Calculated properties

ilmenite BiNaO3 (R-3); r2SCAN; electron Fröhlich coupling constant α: 1.45; electron Fröhlich polaron binding energy E_pol: 83.3 meV; mean LO-phonon energy ELO: 57 meV; electronic dielectric constant used for the polaron calculation: 4.02; ε_static (polaron model input): 9.6
HgB2Se4 (I-4); r2SCAN; electron Fröhlich coupling constant α: 0.55; electron Fröhlich polaron binding energy E_pol: 9.1 meV; hole Fröhlich coupling constant α: 1.10; large-polaron binding energy Ep (holes): 18.3 meV; electronic dielectric constant used for the polaron calculation: 8.52; ε_static (polaron model input): 13.1
ZnNa2Se2 (Ibam); r2SCAN+rVV10; electron Fröhlich coupling constant α: 1.24; electron Fröhlich polaron binding energy E_pol: 32.9 meV; hole Fröhlich coupling constant α: 2.88; large-polaron binding energy Ep (holes): 78.2 meV; mean LO-phonon energy ELO: 26 meV; ε_static (polaron model input): 10.2
HgCrO4 (Cmcm); r2SCAN; electron Fröhlich coupling constant α: 3.40; electron Fröhlich polaron binding energy E_pol: 145.3 meV; hole Fröhlich coupling constant α: 2.92; large-polaron binding energy Ep (holes): 119.6 meV; mean LO-phonon energy ELO: 39 meV; electronic dielectric constant used for the polaron calculation: 4.66
rutile GeO2 (P42/mnm); r2SCAN; electron Fröhlich coupling constant α: 1.13; electron Fröhlich polaron binding energy E_pol: 98.9 meV; hole Fröhlich coupling constant α: 2.52; large-polaron binding energy Ep (holes): 226.5 meV; electronic dielectric constant used for the polaron calculation: 4.01; ε_static (polaron model input): 12.9